{"formula": "amorphous SiO2 surface with an OH density of 4.1 nm⁻²", "case": "bis(tert-butylimido)bis(dimethylamido)molybdenum adsorbed on a full inhibitor layer of (dimethylamino)trimethylsilane (bound by SiMe3(NMe2) + H* → SiC3H9* + C2H7N; 2.8 per nm²), less one molecule per cell,, 1.45 nm² of surface per supercell", "xc": "rev-vdW-DF2//r2SCAN+rVV10", "remark": "not checked against measurements; one patch of a glass that a learned potential made; the slab has a lower form", "energy of molecular adsorption, with negative values meaning bound [eV]": -0.65}